initially bare diamond(100), with symmetric dimers (2×1), after adsorbing 4.0 Cl per nm², 1.01 nm² cell by r2SCAN+rVV10 (remark: from a provisional projection; r2SCAN+rVV10's magnetism here may be an artefact) -> mean ICOHP of the intact back bonds to C before the modification (surface C bonded to 1 Cl of the added atoms) -12.84 eV, mean ICOHP of the intact back bonds to C after the modification (surface C bonded to 1 Cl of the added atoms) -10.03 eV
LaCl3(10-10), top La atom (originally bonded to 8 Cl) carrying 1 SMe2, 1.96 nm² slab cell by r2SCAN+rVV10 -> Bader charge of the La atom 2.12 e, total Bader charge of the ligands 0.09 e, outward displacement of the La atom 0.18 Å, length of the La atom's shortest bond to the surface 2.92 Å, number of the La atom's remaining bonds to the surface 8
reaction SiF* → F* + Si* on Si-terminated tetragonal WSi2(112) precovered with 4.8 Cl per nm², slab cell with a surface area of 1.24 nm² by rev-vdW-DF2 (remark: not checked against measurements; the surface itself rearranges; the layer rearranges into a higher form than its reference, and a lower one may exist) -> reaction energy (each species adsorbed separately) 0.11 eV
zinc-blende gallium phosphide, P-site O complexed with the Ga vacancy (O_P–V_Ga), charge 0, spin 1, about C3v symmetry, nucleus: P with 3 Ga at 2.34 to 2.36 Å, with the most spin, mean of 3 alike by r2SCAN on HSE06 geometries -> net spin on the atom (in its Voronoi cell) 0.436 electrons
beta-Ga2O3 (space group C2/m), Fe on Ga's site next to Mg on Ga's site, charge 0, spin 2, on the Ga site with 6 O at a mean 2.00 Å and the Ga site with 6 O at a mean 2.00 Å, about C1 symmetry, nucleus: Ga with 4 O at 1.82 to 1.88 Å, 3.33 Å from the atom with the most spin by DD-PBE0 on HSE06 geometries (remark: the isotropic part lacks core polarization) -> isotropic ⁶⁹Ga hyperfine coupling a 10.2 MHz, axial ⁶⁹Ga hyperfine coupling b (A∥ = a + 2b) 0.98 MHz
periclase (magnesium oxide), Mg-site Tc (Tc_Mg), net magnetization 1 μB (q = 0), 0 μB (q = -1) by DFT-r2SCAN (remark: this method missed its lab check) -> transition level above valence band (0/-1) 4.49 eV, transition level below conduction band (0/-1) 1.21 eV
α-cristobalite SiO2(101) with a single-silanol surface concentration of 4.9 × 10¹⁴ cm⁻², reaction O-H* + SiHMe(OEt)2 → O-SiHMe(OEt)* + EtOH (first ligand exchange), A_cell = 1.63 nm² by HSE06-D3(BJ)//r2SCAN+rVV10 with a CCSD(T) cluster correction (remark: r2SCAN+rVV10 missed its lab check on barriers) -> activation barrier (from the adsorbed state) 1.28 eV, transition-state energy (relative to the separated reactants) 0.21 eV, reverse barrier (from the adsorbed products) 1.32 eV, overall barrier (largest rise from any state to a later one, desorption included) 1.28 eV
Al (aluminum) (space group Fm-3m), Mn_Al–Ti_Al defect pair, supercell with 108 lattice sites by RPBE on rescaled r2SCAN geometries (remark: not checked against measurements; may not be converged with the k-mesh; only an order of magnitude, with no vibrational entropy) -> log10 of the equilibrium pairing constant (the pairs' concentration over the product of the lone atoms', all per host atom, in dilute solution at 100 °C) 2.1, log10 of the equilibrium pairing constant (the pairs' concentration over the product of the lone atoms', all per host atom, in dilute solution at 400 °C) 1.8
a-In-Zn-O (cation ratio In:Zn = 1:2), Zn atom (bonded to 4 O; 2.85 Å from the defect) at an O vacancy holding one H (charge +1; as H on metal; the missing O was bonded to 1 In and 3 Zn; nearest metals Zn at 1.7 Å, In at 1.9 Å, Zn at 2.2 Å, Zn at 2.7 Å and In at 3.3 Å) by DFT-r2SCAN (remark: such values missed their lab check; a learned potential made the glass) -> quadrupole coupling C_Q of ⁶⁷Zn -11.4 MHz, field-gradient asymmetry η 0.70
the reaction CF3* → CF2* + F* on Rh(100) by r2SCAN+rVV10//rev-vdW-DF2 (remark: not checked against measurements) -> reaction energy (each species adsorbed separately) -0.66 eV
CoCp(CO)2 adsorbed on Si(111), with one CH3 on each top Si atom, coverage 0.87 × 10¹⁴ cm⁻², molecular state by RPBE-D3//r2SCAN+rVV10 (remark: not checked against measurements) -> adsorption energy (negative if bound) -0.39 eV
near-interfacial H_i defect in an a-Y2O3/a-SiO2 stack, depth of 3.7 Å in amorphous Y2O3 from interface 1, 1 O neighbor(s) in charge state +1, 3 Y neighbor(s) in charge state -1 by DFT-HSE06 (remark: one site in one model; includes a wider rearrangement of the stack; its depth differs with its charge; this method missed its lab check; includes rebonding) -> mass-weighted displacement ΔQ between the charge states (+1/-1) 17.8 amu^½ Å
parallel bilayer GaSe with AbbA BccB stacking, strain: -2% biaxial, stacking order: bottom → top, anions: uppercase by DFT (LDA) (remark: not checked against measurements) -> valence band maximum relative to the vacuum above -5.739 eV, conduction band minimum relative to the vacuum above -3.899 eV
single H trapped at an O vacancy in amorphous Ga–Zn–O with an Ga:Zn cation ratio of 1:5 by DFT-r2SCAN (remark: a learned potential made the glass; not checked against measurements) -> standard deviation over sites of the lowest single-hop barrier (charge +1, H moves among the metals) 0.53 eV
protolytic elimination of HCl from Nb(NH2)Cl4 + NH3 to form Nb(NH2)2Cl3 in the gas phase by ωB97X-D3(BJ) -> reaction entropy at 298 K and 1 bar 2.6 J/(mol K), zero-point contribution to the reaction enthalpy -8.8 kJ/mol
low-density amorphous InGaZnO4 (4.75 g/cm³), H atom (neighbours Ga at 1.56 Å (which has 3 O); nearest O at 2.77 and 2.97 Å) at an O vacancy holding one H (charge 0; as H on metal; the missing O was bonded to 1 Ga and 2 Zn; nearest metals Ga at 1.7 Å, Zn at 2.8 Å, Zn at 2.8 Å, In at 3.0 Å and In at 3.6 Å) by HSE06 on r2SCAN geometries (remark: not checked against measurements; a learned potential made the glass; this form is never the stable one in HSE06) -> isotropic ¹H hyperfine coupling 12.5 MHz, principal ¹H hyperfine value (smallest in size) 9.9 MHz, principal ¹H hyperfine value (middle in size) 10.3 MHz, principal ¹H hyperfine value (largest in size) 17.3 MHz
bimolecular gas-phase exchange InF3 + GeH4 → InHF2 + GeH3F by transition-state theory with Eckart tunneling on ωB97M-V//ωB97X-D3(BJ) (remark: not checked against measurements) -> log10 of the rate constant in cm³ molecule⁻¹ s⁻¹ (100 °C, high-pressure limit) -14.6, log10 of the rate constant in cm³ molecule⁻¹ s⁻¹ (200 °C, high-pressure limit) -14.1, log10 of the rate constant in cm³ molecule⁻¹ s⁻¹ (300 °C, high-pressure limit) -13.8, log10 of the rate constant in cm³ molecule⁻¹ s⁻¹ (400 °C, high-pressure limit) -13.6
the aqueous cleavage of the Ge-O bond of GeCl(OH)2-OGeH3 (a cluster model of GeO2) by H3PO4, 3 further explicit waters, etchant at 1 mol/L, associative path by PBE0-D3(BJ)/SMD//B3LYP-D4 (remark: this method missed its lab check) -> Gibbs energy barrier at 25 °C (largest rise from the reactants or any minimum reached first) 25.2 kJ/mol, log10 of the Eyring rate per bond in s⁻¹ (25 °C, 1 mol/L of etchant) 8.4
Ti/Ag(100), single adatom at a close-packed step by DFT-PBEsol (remark: the adatom is metastable, as it's lower once it enters or rearranges the surface) -> energy at the step's foot relative to the terrace -0.534 eV
a single Al adatom at an A step (with a square microfacet) of Re(0001) by RPBE -> energy at the step's foot relative to the terrace -0.987 eV
interstitial F beneath the Si-terminated C49-TiSi2(021) surface, axes a < c < b, the most weakly bound atom of an adsorbed layer of 4.9 F atoms/nm² (4 per cell), with the others left on the surface, most stable site up to 2.37 Å deep by rev-vdW-DF2 (remark: the real surface would probably be partly covered by its own adatoms; metastable, as a structure with a displaced host atom lies over 1 eV lower) -> height of F above the clean surface's top atoms -2.59 Å, distance from F to the nearest Si 1.74 Å, distance from F to the nearest Ti 2.09 Å, distance from F to the nearest other F of the layer 3.74 Å, Bader charge of F -0.98 e
α-gallium nitride, N-site F complexed with the Ga vacancy (F_N–V_Ga), net magnetization 1 μB (q = +2), 2 μB (q = +1) by HISS (remark: the spin is unsure; may be a broken-symmetry spin state; the carrier's state changes on the way, so the curve is extrapolated; from an extrapolated curve; such barriers missed their lab check, and real ones can be far lower) -> classical capture barrier from the configuration-coordinate curves (electron capture at charge +2) 2.19 eV
HfO2 (hafnium oxide) (space group Pca21), O-site F complexed with Hf-site Sc (F_O–Sc_Hf), charge +1, spin 1/2, on the O site with 3 Hf at a mean 2.10 Å, about C1 symmetry, nucleus: Sc with 6 O at 2.08 to 2.27 Å and 1 F at 2.15 Å, part of the defect, 2.27 Å from the atom with the most spin by DFT-HSE06 (remark: transition-metal guests' couplings missed their lab check; a lower, rearranged state exists; the electron may be partly the host's own) -> isotropic ⁴⁵Sc hyperfine coupling a -8.65 MHz, axial ⁴⁵Sc hyperfine coupling b (A∥ = a + 2b) 0.86 MHz
Cl_O in amorphous In-Zn oxide (In:Zn = 1:3), at an O site with original Zn–O bond lengths of 1.92, 1.96, 1.99 and 2.02 Å by DFT-HSE06 (remark: a learned potential made the glass; not checked against measurements; one site in one model) -> Fermi level, counted upwards from the conduction band minimum, at which the ion takes two electrons and parts into a neutral O vacancy and a distant ion (charge +1) 1.21 eV